Simulation summary

Within DFT-r2SCAN, hexagonal Sn2Hf3B3 (P-6m2) is found to have a shear modulus of 112 GPa and a Young's modulus of 270 GPa. Within DFT-r2SCAN, triclinic ordered Mn3Fe2Ge2.5Si0.5 (P1) is found to have a shear modulus of 54 GPa and a Young's modulus of 140 GPa. orthorhombic AlCoY (Pnma) was studied in DFT-r2SCAN, where its shear modulus equals 46 GPa and its Young's modulus equals 116 GPa. tetragonal MoW2Sc (P4/nmm) was studied in DFT-r2SCAN, where its shear modulus equals 82 GPa and its Young's modulus equals 209 GPa.